First-principles data

Formula; Symmetry; System; Method; Remark; Result
calcium metavanadate; C2/m; uniaxial strain ε = -1% along [010]; DFT (PBEsol); -; "strain-induced change in total energy 0.519 meV per atom; σ (uniaxial, tension positive) -1.401 GPa"
ScAl6BN8; P3m1; -; hybrid DFT (HSE06); -; "theoretical min. direct gap 4.341 eV; directionally averaged hole effective mass (harmonic mean) 0.877 m_e"
CdGaSbS; R3m; -; SevenNet-l3i5+D3(BJ) (machine-learned potential); without LO-TO splitting; highest optical phonon frequency at Γ 274 1/cm
Rh2Cu3Pt3; C222; -; DFT (LDA); -; mean density of states in a window of roughly ±0.2 eV centred on EF 1.259 states/eV per atom
Ti5MoRu4; P4/mmm; -; DFT (PBEsol); -; incompressibility 223 GPa
In2Ga2SSe3; Pm; (001) biaxial strain, ε = -1.2%; PET-OMAD-S+D3(BJ) (machine-learned potential); -; V/N 23.9 Å3/atom
germanium diselenide; I-42d; at a pressure of 4 GPa; DFT (PBEsol); -; me* 0.34 m_e
HfMnIrRh; F-43m; -; DFT (r2SCAN); -; magnetization M 1.25 μB per atom
K2BaIrO4; I-4m2; (001) biaxial strain, ε = +2%; AK13; -; max. atomic spin moment ms 1.749 Bohr magnetons
Sc2VSi2; C2/m; -; DFT (PBE); -; magnetization M 0.00 μB per atom
NbRuGe; P-6m2; -; WC; -; theoretical energy gap 0.00 eV
Li2Ta2SeTe3; P3m1; at 4 GPa; DFT (PBEsol); -; incompressibility 80 GPa